Calculated properties

According to WC, an As-for-Se substitution (AsSe) in PdCu2GeSe4 (#121) (site fraction 1/16) has an average DOS within approximately ±0.4 eV of the Fermi level of 0.537 states/eV per atom. At the LDA level, a (100)-oriented WHfO4 surface (#129) (3.5 Å thick film) shows a theoretical lowest direct bandgap of 0.284 eV.